Computed values

rhombohedral HgZn3(CO3)4 [R32] was studied in r²SCAN, where its formation energy per atom equals -1.42 eV/atom.
Y4MgAu [F-43m] was studied in r²SCAN, where its formation energy per atom equals -0.38 eV/atom.
hexagonal Cs6K3GaSb4 [P6_3/mmc] was studied in r2SCAN+rVV10, where its formation energy per atom equals -0.63 eV/atom.
Within r2SCAN+U, Ba2UCmO6 [Fm-3m] is found to have a formation energy per atom of -3.45 eV/atom.
Within r²SCAN, ZrCuAu2 [Pmmn] is found to have a formation energy per atom of -0.44 eV/atom.
Within r²SCAN, Bi3AlSb2O11 [Pc] is found to have a formation energy per atom of -1.75 eV/atom.
tetragonal CoB [I4_1/amd] was studied in r²SCAN, where its formation energy per atom equals -0.25 eV/atom.
orthorhombic BaYVO4 [Pnma] was studied in r2SCAN+U, where its formation energy per atom equals -3.23 eV/atom.
Within r2SCAN+rVV10, orthorhombic FeVTe4 [Pmn2_1] is found to have a formation energy per atom of -0.25 eV/atom.
Within r2SCAN+rVV10, orthorhombic CsNpZrTe5 [Pmma] is found to have a formation energy per atom of -1.12 eV/atom.
Within r2SCAN+U, monoclinic Rb3Ba2UO6 [C2/m] is found to have a formation energy per atom of -2.69 eV/atom.
monoclinic KCa2MnCl8 [P2/m] was studied in r2SCAN+U+rVV10, where its formation energy per atom equals -2.10 eV/atom.
tetragonal Ag2InGaSe4 [I-4] was studied in r2SCAN+rVV10, where its formation energy per atom equals -0.51 eV/atom.
triclinic Li7Ti5O12 [P1] was studied in r2SCAN+U, where its formation energy per atom equals -2.86 eV/atom.
Pd4AgAl5 [P4/mmm] was studied in r²SCAN, where its formation energy per atom equals -0.72 eV/atom.
Within r2SCAN+U, trigonal K3Mg2VF9 [P-3m1] is found to have a formation energy per atom of -3.42 eV/atom.
Within r2SCAN+rVV10, monoclinic CsEu2I5 [P2_1/c] is found to have a formation energy per atom of -1.87 eV/atom.
orthorhombic LaYNi2Ge4 [Amm2] was studied in r²SCAN, where its formation energy per atom equals -0.77 eV/atom.
Within r²SCAN, Zr2AuAl2 [P4/mbm] is found to have a formation energy per atom of -0.64 eV/atom.
hexagonal Mg5Au4 [P6_3/mcm] was studied in r²SCAN, where its formation energy per atom equals -0.54 eV/atom.
Within r2SCAN+rVV10, monoclinic K3LiU2Te6 [C2/m] is found to have a formation energy per atom of -1.19 eV/atom.
Within r²SCAN, NiIr3Ga4 [I4/mmm] is found to have a formation energy per atom of -0.41 eV/atom.
Within r2SCAN+rVV10, C6H7N5O4S [P-1] is found to have a formation energy per atom of -0.34 eV/atom.
triclinic BaPu2F8 [P-1] was studied in r²SCAN, where its formation energy per atom equals -4.16 eV/atom.
Within r2SCAN+U, RbPb2CeBr8 [P2/m] is found to have a formation energy per atom of -1.58 eV/atom.
monoclinic Sr5Ir2Zn5 [C2/m] was studied in r²SCAN, where its formation energy per atom equals -0.27 eV/atom.
Within r²SCAN, monoclinic Na2PaPuS4 [P2/m] is found to have a formation energy per atom of -1.83 eV/atom.
Within r2SCAN+rVV10, C4H8N2OS [P21/c] is found to have a formation energy per atom of -0.30 eV/atom.
trigonal LaYNpO6 [P-31c] was studied in r2SCAN+U, where its formation energy per atom equals -3.48 eV/atom.
cubic NiAuSn [F-43m] was studied in r²SCAN, where its formation energy per atom equals -0.09 eV/atom.
Within r²SCAN, orthorhombic Ni5Ir2Zn [Fmm2] is found to have a formation energy per atom of -0.04 eV/atom.
monoclinic Ag2CrV2S6 [C2/m] was studied in r²SCAN, where its formation energy per atom equals -0.83 eV/atom.